Calculated properties

Formula; Symmetry; Functional; Formation energy [eV per atom]
BH3Se; Pmc21; r2SCAN+rVV10; -0.10
KLi₃Pa₂Se₆; C2/m, monoclinic; r2SCAN+rVV10; -1.50
Cs₃K₃HgF₈; R3̄m, rhombohedral; r2SCAN meta-GGA; -2.64
IrV₃O₉; C2/c, monoclinic; r2SCAN+U; -2.03